Simulation summary

hexagonal AsBaLi (P6̄m2) | G₀W₀@r2SCAN (with r2SCAN's spin-orbit coupling added) | calculated least direct gap by G0W0 with spin-orbit coupling 1.41 eV | calculated excess of the least direct gap over the band gap by G0W0 with spin-orbit coupling 0.00 eV
SC16 ClCu | r2SCAN | formation energy -0.5 eV/atom [experiment: ClCu (F-43m): formation enthalpy -31.4 kcal/mol (298 K)]
orthorhombic BH₄I₂Li₃ (Cmc2₁) | PBE | calculated least direct gap 4.89 eV
orthorhombic FO₃V₂ (Amm2) | HSE06 | band gap by HSE06 1.93 eV